{"compound": "gaseous tris(N,N'-diisopropylformamidinato)indium (In(iPr-fmd)3)", "system": "N atom (bonded to 2 C and In; one of 6 alike), isolated molecule", "method": "HSE06 ΔSCF on r2SCAN+rVV10 geometries", "remark": "its lab check passed, but lacked some of these elements", "N 1s core-electron binding energy (CEBE) relative to vacuum after calibration to a single measured line [eV]": 402.73, "N 1s chemical shift referenced to the nitrogen atom bonded to 3 H in the free NH3 molecule [eV]": -2.79}
{"compound": "amorphous SiO2 (densified)", "system": "one CO2 molecule, guest at the saddle point in one glass model's migration bottleneck, inside a ring with 9 Si and 9 O members, centred 1.95 Å from the nearest atom before gas insertion, tightest contact C to O 2.35 Å", "method": "r2SCAN+rVV10", "remark": "the glass is a bond-switching model", "net molecular charge (Bader) [e]": -0.05, "maximum bond length in the molecule [Å]": 1.169, "Δr_max of the host atoms [Å]": 0.61, "glass strain energy [eV]": 0.69}
{"compound": "otherwise hydrogen-covered silicon (110) face", "system": "band of the umbrella of CH3 bonded to Si (one mode per cell) at the reacting site after the step SiH3CH3(g) → SiH2CH3* + H* (at two bonded surface atoms (bare Si and bare Si)), cell area 1.3 nm²", "method": "PBEsol", "remark": "not checked against measurements; the product may have lower forms", "IR band intensity per simulation cell (electric field along the surface normal) [km/mol]": 4.0}
{"compound": "adsorbate-free InP(110)", "system": "reaction Si2H6(g) → SiH3* + SiH3* (dissociative adsorption; SiH3 goes to the In atom and SiH3 to the P atom) at two top atoms that surface each other across a trough (bare In and bare P), 1.47 nm² supercell", "method": "r2SCAN+rVV10", "remark": "charges from the smooth valence density", "total Bader charge of the atoms that came from the gas (at the transition state) [e]": 0.03, "total Bader charge of the atoms that came from the gas (with the products adsorbed) [e]": 0.41}
{"compound": "a-InZnO (In:Zn = 1:5)", "system": "O atom (bonded to 1 In and 3 Zn; 2.78 Å from the defect) at an O vacancy (charge +2; the missing O was bonded to 4 Zn; nearest metals Zn at 2.0 Å, Zn at 2.4 Å, Zn at 2.4 Å, Zn at 2.5 Å and Zn at 3.2 Å)", "method": "r²SCAN", "remark": "not checked against measurements; a learned potential made the glass; includes a lasting rearrangement of the glass; without the cell's charged background, about 0.2 eV higher per unit of positive charge; with the core hole its sign may differ", "initial-state O 1s core-level shift (CLS) from the mean O binding energy in the defect-free film [eV]": 0.50, "ΔE_B(O 1s, initial state) with respect to the same site in the defect-free cell [eV]": 0.31}
{"compound": "TiAl", "space_group": "P4/mmm", "system": "O at a vacancy trap on the Ti sublattice", "method": "RPBE on rescaled r2SCAN geometries", "remark": "not checked against measurements; run without spin, though r2SCAN would give the crystal moments", "base-10 logarithm of the number of vacancies per host atom needed to bind half of the oxygen atoms at 100 °C": -7.0, "base-10 logarithm of the number of vacancies per host atom needed to bind half of the oxygen atoms at 400 °C": -4.3, "base-10 logarithm of the number of vacancies per host atom needed to bind half of the oxygen atoms at 800 °C": -3.0}
{"compound": "a-InZnO (In:Zn = 1:2)", "system": "O atom (bonded to 2 In and 2 Zn at 2.07 to 2.17 Å), quenched sample no. 1, free of defects", "method": "HSE06 on r2SCAN geometries", "remark": "such values missed their lab check; a learned potential made the glass", "C_Q (e²qQ/h) of ¹⁷O [MHz]": 1.87}
{"compound": "amorphous-phase InGaZnO4", "system": "Zn atom (bonded to 4 O at 1.93 to 2.03 Å) (the higher in coupling of 2 such), quenched sample no. 8, free of defects", "method": "HSE06 on r2SCAN geometries", "remark": "such values missed their lab check; a learned potential made the glass", "electric quadrupole interaction constant C_Q(⁶⁷Zn) [MHz]": 17.0}